Simulation summary

Q: What does DFT-PBEsol give for KRbI2BrCl in P1?
A: The average bond length from K to its 5 closest atoms is 3.263 Å.